DFT results

formula & space group & case & method & remark & result \\
\hline
TiCo$_{3}$ & - & (0001)-oriented film, approx. thickness 8 Å, Pt instead of the outermost Ti & DFT-LDA & - & work function 5.41 eV \\
YMn2Ge2 & I4/mmm & - & PBEsol+DMFT & - & largest lasting moment of a d shell in the paramagnet 3.136 μB; largest instantaneous moment of a d shell 3.391 μB \\
TiV$_{4}$Cr & C2/m & - & r2SCAN+rVV10 & - & volume 13.4 Å³ per atom \\
WMo$_{2}$Cr(110) slab & P4/mmm & 4.3 Å thin film & r2SCAN+rVV10 & - & surface energy 3.35 J/m² \\
ThNiSi & I41md & (110) surface, 5.7 Å film & HSE06 hybrid DFT & doubtful: it includes the strain energy of another functional's geometry & surface energy 1.63 J/m² \\
Fe$_{4}$Pt$_{3}$Pd$_{2}$(001) slab & C2/m & 7.7 Å thin film & r2SCAN+rVV10 & - & work function 4.85 eV \\
MnFe$_{2}$Co$_{3}$(100) slab & Cmmm & 8.3 Å thin film & DFT (PBEsol) & - & net moment 2.17 μB per atom \\
In$_{3}$Se$_{2}$S$_{2}$(110) slab & C2/m & 7.4 Å thin film & HSE06 hybrid DFT & - & work function 5.03 eV \\